Computed values

At the HSE06 level, orthorhombic Mn2Fe2HfZrSi4 [C222] (shear strain of +1.8% between the [010] and [001] directions) shows a calculated VBM–CBM gap of 0.0 eV.

At the r²SCAN level, tetragonal Sr2AgGa [P4/mmm] shows a calculated VBM–CBM gap of 0.0 eV.